| crystal | symmetry | system | functional | remark | result |
|---|---|---|---|---|---|
| Ca₄Cl₃FAt₄ | I-42m, No. 121 | - | HSE06+D3 | - | maximum phonon frequency at Γ (simulation cell) 286.9 cm^-1 |
| Na₂MgZrS₄ | P2/m, No. 10 | - | MS0 | - | formation enthalpy -1.61 eV atom⁻¹ |
| MgLa₂TiO₆ | R-3, No. 148 | - | LDA+U | - | lowest zone-center optical phonon frequency (negative if imaginary) -53.45 cm^-1; average ε∞ 5.176; n∞ (orientational average) 2.275; refractive index difference ne − no -0.068 |
| FrLi₃S₂ | P-3m1, No. 164 | (10-10) plane strained biaxially by +2% | r2SCAN meta-GGA | - | computed minimum direct energy gap 3.118 eV |
| InGaAl2N4 | I-4 | +3% biaxial strain in the (001) plane, other dimensions held | r2SCAN meta-GGA | - | ΔE vs. the undeformed cell 25.37 meV atom⁻¹; average in-plane stress (tensile positive) 11.07 GPa |
| Ba₂LaS₃ | P-3m1, No. 164 | - | PET-OMat-S (machine-learned potential) | - | formation enthalpy -2.08 eV atom⁻¹ |
| BeMg₃S₂Te₂ | R3m, No. 160 | - | DFT (PBEsol) | - | lowest zone-center optical phonon frequency (negative if imaginary) 29.37 cm^-1; average ε∞ 5.420; n∞ (orientational average) 2.328 |
| AuSnSb | P3m1, No. 156 | at 6 gigapascals | PET-MAD-S 1.6 (machine-learned potential) | without LO-TO splitting | ω_max(Γ) 139 cm^-1 |
| Mg₃ZnO₄ | C2/m, No. 12 | (010) plane strained biaxially by -1.6% | mBJ | - | computed band gap Eg 5.32 eV |
| CaNi₄O₈ | R-3m, No. 166 | +1.5% biaxial strain parallel to (0001), zero out-of-plane strain | HSE06 hybrid DFT | - | max. atomic spin moment ms 1.705 μB |
| Fe6In5Pb | Immm | - | DFT (PBEsol) | - | magnetization M 0.93 μ_B/atom |
| Sc2PbSnO6 | R-3 | - | DFT (PBEsol) | - | formation enthalpy -2.43 eV atom⁻¹ |